V2FeB2 (P4/mbm), (201) surface
functional: r²SCAN
remark: on (201), O next to Fe and V, H to B and V
dissociative chemisorption energy of H₂O with fragments on neighbouring sites at the r²SCAN level: -2.23 eV

tetragonal Au4 Cu5 (#139), (110) surface
functional: r²SCAN
remark: on (110), O next to Au and Cu, H to Au
dissociative chemisorption energy of H₂O with fragments on neighbouring sites at the r²SCAN level: 0.59 eV

monoclinic B4 Co3 Fe1 (#6), (012) surface
functional: r²SCAN
remark: on the FeCoB2 side of (012), O next to Fe, H to B and Co
dissociative chemisorption energy of H₂O with fragments on neighbouring sites at the r²SCAN level: -0.05 eV

tetragonal Ni5 Rh4 (#139), (301) surface
functional: r²SCAN
remark: on (301), O next to Ni, H to Ni and Rh
dissociative chemisorption energy of H₂O with fragments on neighbouring sites at the r²SCAN level: -0.90 eV

Mn3CoB4 (Pm), (012) surface
functional: r²SCAN
remark: on the MnB side of (012), O next to Mn, H to B
dissociative chemisorption energy of H₂O with fragments on neighbouring sites at the r²SCAN level: -0.29 eV

monoclinic N6 Ta1 Ti5 (#12), (131) surface
functional: r²SCAN
remark: on (131), O next to Ta, H to N
dissociative chemisorption energy of H₂O with fragments on neighbouring sites at the r²SCAN level: -0.89 eV

triclinic Fe4 Ni3 (#2), (221) surface
functional: r²SCAN
remark: on (221), next to Fe and Ni
dissociative chemisorption energy of H₂O with fragments on neighbouring sites at the r²SCAN level: -1.70 eV